DFT results

- tantalum disilicide (TaSi2) (space group #180), tantalum antisite on the silicon site: PBEsol + dilute-defect thermodynamics (remark: not checked against measurements) effective formation energy at 300 °C in the stoichiometric crystal 3.20 eV, apparent activation energy of defect formation at 300 °C for a 0.2 at.% Si excess 6.38 eV, apparent activation energy of defect formation at 300 °C for a 0.2 at.% Ta excess 0.00 eV
- pentatitanium trisilicide (Ti5Si3) (space group #193), titanium antisite on the silicon site: RPBE + dilute-defect thermodynamics (remark: not checked against measurements) effective formation energy at 300 °C in the stoichiometric crystal 1.46 eV, apparent activation energy of defect formation at 300 °C for a 0.2 at.% Si excess 3.81 eV, apparent activation energy of defect formation at 300 °C for a 0.2 at.% Ti excess 0.00 eV
- Zr4Al3 (space group #191), zirconium vacancy defect, site of multiplicity 2 and symmetry -6m2: RPBE + dilute-defect thermodynamics (remark: the same calculation in r2SCAN missed its lab check on diffusion in compounds) effective formation energy at 300 °C in the stoichiometric crystal 3.47 eV, apparent activation energy of defect formation at 300 °C for a 0.2 at.% Al excess 2.86 eV, apparent activation energy of defect formation at 300 °C for a 0.2 at.% Zr excess 4.08 eV
- palladium monosilicide (PdSi) (space group #62), silicon antisite on the palladium site: PBEsol + dilute-defect thermodynamics (remark: not checked against measurements) effective formation energy at 300 °C in the stoichiometric crystal 1.64 eV, apparent activation energy of defect formation at 300 °C for a 0.2 at.% Pd excess 3.26 eV, apparent activation energy of defect formation at 300 °C for a 0.2 at.% Si excess -0.01 eV
- tantalum trialuminide (Al3Ta) (space group #139), tantalum antisite on the aluminum site, D0_22 phase, 2-fold Wyckoff position with site symmetry 4/mmm: r2SCAN + dilute-defect thermodynamics (remark: not checked against measurements) effective formation energy at 300 °C in the stoichiometric crystal 1.41 eV, apparent activation energy of defect formation at 300 °C for a 0.2 at.% Al excess 3.29 eV, apparent activation energy of defect formation at 300 °C for a 0.2 at.% Ta excess 0.00 eV
- rhodium aluminide (RhAl) (space group #221), aluminum interstitial, Rh-site Al-Rh split dumbbell, nearest low-index direction ⟨1-10⟩: r2SCAN + dilute-defect thermodynamics (remark: not checked against measurements) effective formation energy at 300 °C in the stoichiometric crystal 8.08 eV, apparent activation energy of defect formation at 300 °C for a 0.2 at.% Al excess 7.24 eV, apparent activation energy of defect formation at 300 °C for a 0.2 at.% Rh excess 8.92 eV
- PtAl (space group #198), platinum interstitial, lowest-energy non-dumbbell interstitial found, in an open site: PBEsol + dilute-defect thermodynamics (remark: not checked against measurements) effective formation energy at 300 °C in the stoichiometric crystal 4.14 eV, apparent activation energy of defect formation at 300 °C for a 0.2 at.% Al excess 5.29 eV, apparent activation energy of defect formation at 300 °C for a 0.2 at.% Pt excess 3.36 eV
- Al8Mo3 (space group #12), aluminum interstitial, lowest-energy non-dumbbell interstitial found, in an open site, β = 101°: r2SCAN + dilute-defect thermodynamics (remark: not checked against measurements; uses lower magnetic states in which it wasn't relaxed) effective formation energy at 300 °C in the stoichiometric crystal 4.07 eV, apparent activation energy of defect formation at 300 °C for a 0.2 at.% Al excess 3.49 eV, apparent activation energy of defect formation at 300 °C for a 0.2 at.% Mo excess 4.58 eV
- Al2Y (space group Fd-3m), interstitial Y, in an open site, not as a dumbbell, lowest such form found: r2SCAN + dilute-defect thermodynamics (remark: not checked against measurements) effective formation energy at 300 °C in the stoichiometric crystal 6.41 eV, apparent activation energy of defect formation at 300 °C for a 0.2 at.% Al excess 7.59 eV, apparent activation energy of defect formation at 300 °C for a 0.2 at.% Y excess 5.00 eV
- Al2Lu (space group #227), lutetium vacancy defect: r2SCAN + dilute-defect thermodynamics (remark: this method missed its lab check on diffusion in compounds) effective formation energy at 300 °C in the stoichiometric crystal 1.91 eV, apparent activation energy of defect formation at 300 °C for a 0.2 at.% Al excess 0.77 eV, apparent activation energy of defect formation at 300 °C for a 0.2 at.% Lu excess 3.05 eV
- Ni5Al3 (space group #65), Al substituting for Ni and paired with an Ni self-interstitial, lowest in energy among such arrangements found, b axis longer than a: r2SCAN + dilute-defect thermodynamics (remark: not checked against measurements) effective formation energy at 300 °C in the stoichiometric crystal 4.07 eV, apparent activation energy of defect formation at 300 °C for a 0.2 at.% Al excess 3.80 eV, apparent activation energy of defect formation at 300 °C for a 0.2 at.% Ni excess 4.34 eV
- zirconium trialuminide (Al3Zr) (space group #139), aluminum vacancy defect, DO23 phase, 4-fold site with -4m2 symmetry: r2SCAN + dilute-defect thermodynamics (remark: this method missed its lab check on diffusion in compounds) effective formation energy at 300 °C in the stoichiometric crystal 2.11 eV, apparent activation energy of defect formation at 300 °C for a 0.2 at.% Al excess 2.64 eV, apparent activation energy of defect formation at 300 °C for a 0.2 at.% Zr excess 1.70 eV
- Al4Ca (space group #139), aluminum vacancy defect, site of multiplicity 4 and symmetry -4m2: RPBE + dilute-defect thermodynamics (remark: the same calculation in r2SCAN missed its lab check on diffusion in compounds) effective formation energy at 300 °C in the stoichiometric crystal 0.62 eV, apparent activation energy of defect formation at 300 °C for a 0.2 at.% Al excess 0.74 eV, apparent activation energy of defect formation at 300 °C for a 0.2 at.% Ca excess 0.07 eV
- Al6Re (space group #63), rhenium interstitial, Re interstitial forming a Re-Al dumbbell on an Al lattice site, lowest found: PBEsol + dilute-defect thermodynamics (remark: not checked against measurements) effective formation energy at 300 °C in the stoichiometric crystal 2.73 eV, apparent activation energy of defect formation at 300 °C for a 0.2 at.% Al excess 3.82 eV, apparent activation energy of defect formation at 300 °C for a 0.2 at.% Re excess 1.18 eV
- palladium silicide (Pd2Si) (space group #189), palladium interstitial, lowest-energy non-dumbbell interstitial found, in an open site: RPBE + dilute-defect thermodynamics (remark: not checked against measurements; the crystal distorts easily, so it may depend on the cell) effective formation energy at 300 °C in the stoichiometric crystal 0.70 eV, apparent activation energy of defect formation at 300 °C for a 0.2 at.% Pd excess 0.21 eV, apparent activation energy of defect formation at 300 °C for a 0.2 at.% Si excess 0.97 eV
- zirconium monosilicide (ZrSi) (space group #63), Zr substituting for Si and paired with an Si self-interstitial, most stable of the geometries considered: r2SCAN + dilute-defect thermodynamics (remark: not checked against measurements) effective formation energy at 300 °C in the stoichiometric crystal 8.18 eV, apparent activation energy of defect formation at 300 °C for a 0.2 at.% Si excess 9.83 eV, apparent activation energy of defect formation at 300 °C for a 0.2 at.% Zr excess 5.91 eV
- Al3Ni (space group Pnma), interstitial Al, in an open site, not as a dumbbell, lowest such form found: PBEsol + dilute-defect thermodynamics (remark: not checked against measurements) effective formation energy at 300 °C in the stoichiometric crystal 2.41 eV, apparent activation energy of defect formation at 300 °C for a 0.2 at.% Al excess 2.06 eV, apparent activation energy of defect formation at 300 °C for a 0.2 at.% Ni excess 2.68 eV
- nickel disilicide (NiSi2) (space group #225), nickel antisite on the silicon site: PBEsol + dilute-defect thermodynamics (remark: not checked against measurements; which defect holds an off-stoichiometry is unsure) effective formation energy at 300 °C in the stoichiometric crystal 0.89 eV, apparent activation energy of defect formation at 300 °C for a 0.2 at.% Ni excess 0.00 eV, apparent activation energy of defect formation at 300 °C for a 0.2 at.% Si excess 2.14 eV
- osmium monosilicide (OsSi) (space group #221), silicon interstitial, lowest-energy non-dumbbell interstitial found, in an open site: RPBE + dilute-defect thermodynamics (remark: not checked against measurements; uses lower magnetic states in which it wasn't relaxed) effective formation energy at 300 °C in the stoichiometric crystal 6.07 eV, apparent activation energy of defect formation at 300 °C for a 0.2 at.% Os excess 7.04 eV, apparent activation energy of defect formation at 300 °C for a 0.2 at.% Si excess 5.11 eV
- Rh2Si (space group #62), silicon vacancy defect: PBEsol + dilute-defect thermodynamics (remark: the same calculation in r2SCAN missed its lab check on diffusion in compounds) effective formation energy at 300 °C in the stoichiometric crystal 1.71 eV, apparent activation energy of defect formation at 300 °C for a 0.2 at.% Rh excess 0.68 eV, apparent activation energy of defect formation at 300 °C for a 0.2 at.% Si excess 3.46 eV
- Al5Mo (space group #167), aluminum vacancy defect, site symmetry .2, multiplicity 18: RPBE + dilute-defect thermodynamics (remark: the same calculation in r2SCAN missed its lab check on diffusion in compounds) effective formation energy at 300 °C in the stoichiometric crystal 0.78 eV, apparent activation energy of defect formation at 300 °C for a 0.2 at.% Al excess 0.91 eV, apparent activation energy of defect formation at 300 °C for a 0.2 at.% Mo excess 0.41 eV
- cobalt monosilicide (CoSi) (space group #198), silicon interstitial, lowest-energy non-dumbbell interstitial found, in an open site: RPBE + dilute-defect thermodynamics (remark: not checked against measurements) effective formation energy at 300 °C in the stoichiometric crystal 6.34 eV, apparent activation energy of defect formation at 300 °C for a 0.2 at.% Co excess 6.91 eV, apparent activation energy of defect formation at 300 °C for a 0.2 at.% Si excess 5.20 eV
- titanium disilicide (TiSi2) (space group #63), titanium vacancy defect: PBEsol + dilute-defect thermodynamics (remark: the same calculation in r2SCAN missed its lab check on diffusion in compounds) effective formation energy at 300 °C in the stoichiometric crystal 1.05 eV, apparent activation energy of defect formation at 300 °C for a 0.2 at.% Si excess 0.00 eV, apparent activation energy of defect formation at 300 °C for a 0.2 at.% Ti excess 2.56 eV
- nickel monosilicide (NiSi) (space group #62), Si substituting for Ni and paired with an Ni self-interstitial, most stable of the geometries considered: r2SCAN + dilute-defect thermodynamics (remark: not checked against measurements) effective formation energy at 300 °C in the stoichiometric crystal 2.91 eV, apparent activation energy of defect formation at 300 °C for a 0.2 at.% Ni excess 3.79 eV, apparent activation energy of defect formation at 300 °C for a 0.2 at.% Si excess 1.67 eV
- HfSi2 (space group Cmcm), Si vacancy, site of multiplicity 4 and symmetry m2m, lowest such form found: PBEsol + dilute-defect thermodynamics (remark: the same calculation in r2SCAN missed its lab check on diffusion in compounds) effective formation energy at 300 °C in the stoichiometric crystal 0.83 eV, apparent activation energy of defect formation at 300 °C for a 0.2 at.% Hf excess 0.00 eV, apparent activation energy of defect formation at 300 °C for a 0.2 at.% Si excess 1.24 eV
- pentatungsten trisilicide (W5Si3) (space group #140), tungsten interstitial, lowest-energy non-dumbbell interstitial found, in an open site: PBEsol + dilute-defect thermodynamics (remark: not checked against measurements) effective formation energy at 300 °C in the stoichiometric crystal 5.91 eV, apparent activation energy of defect formation at 300 °C for a 0.2 at.% Si excess 6.47 eV, apparent activation energy of defect formation at 300 °C for a 0.2 at.% W excess 5.69 eV
- hafnium monosilicide (HfSi) (space group #62), hafnium antisite on the silicon site: PBEsol + dilute-defect thermodynamics (remark: not checked against measurements) effective formation energy at 300 °C in the stoichiometric crystal 5.10 eV, apparent activation energy of defect formation at 300 °C for a 0.2 at.% Hf excess 0.41 eV, apparent activation energy of defect formation at 300 °C for a 0.2 at.% Si excess 8.11 eV
- scandium monosilicide (ScSi) (space group #63), scandium interstitial, lowest-energy non-dumbbell interstitial found, in an open site: RPBE + dilute-defect thermodynamics (remark: not checked against measurements) effective formation energy at 300 °C in the stoichiometric crystal 5.58 eV, apparent activation energy of defect formation at 300 °C for a 0.2 at.% Sc excess 3.64 eV, apparent activation energy of defect formation at 300 °C for a 0.2 at.% Si excess 6.90 eV
- Al2Sc (space group #227), aluminum antisite on the scandium site: RPBE + dilute-defect thermodynamics (remark: not checked against measurements) effective formation energy at 300 °C in the stoichiometric crystal 1.38 eV, apparent activation energy of defect formation at 300 °C for a 0.2 at.% Al excess 0.00 eV, apparent activation energy of defect formation at 300 °C for a 0.2 at.% Sc excess 2.75 eV
- HfAl (space group #63), hafnium interstitial, lowest-energy non-dumbbell interstitial found, in an open site: r2SCAN + dilute-defect thermodynamics (remark: not checked against measurements) effective formation energy at 300 °C in the stoichiometric crystal 4.40 eV, apparent activation energy of defect formation at 300 °C for a 0.2 at.% Al excess 5.07 eV, apparent activation energy of defect formation at 300 °C for a 0.2 at.% Hf excess 3.73 eV
- ruthenium monosilicide (RuSi) (space group #221), silicon antisite on the ruthenium site: r2SCAN + dilute-defect thermodynamics (remark: not checked against measurements) effective formation energy at 300 °C in the stoichiometric crystal 3.04 eV, apparent activation energy of defect formation at 300 °C for a 0.2 at.% Ru excess 3.93 eV, apparent activation energy of defect formation at 300 °C for a 0.2 at.% Si excess 2.15 eV
- Al3Nb (space group I4/mmm), interstitial Al, Al-Al dumbbell on Al's site, oriented about ⟨001⟩, D022 structure: PBEsol + dilute-defect thermodynamics (remark: not checked against measurements) effective formation energy at 300 °C in the stoichiometric crystal 3.78 eV, apparent activation energy of defect formation at 300 °C for a 0.2 at.% Al excess 3.20 eV, apparent activation energy of defect formation at 300 °C for a 0.2 at.% Nb excess 4.21 eV